At the DD-PBE0 on HSE06 geometries level, a complex of W on the In site and a Zn monovacancy in InGaZnO4 (P2/m) (Ga and Zn ordered in rows, charge +2, spin 1/2, on the In site with 6 O at a mean 2.19 Å, about C1 symmetry, nucleus: Ga with 5 O at 1.87 to 2.18 Å, 1.87 Å from the atom with the most spin) (remark: not fully relaxed; the isotropic part lacks core polarization) shows an A_iso(⁶⁹Ga) of -101 MHz and a b(⁶⁹Ga) (axial hf term, A∥ = a + 2b) of -0.71 MHz.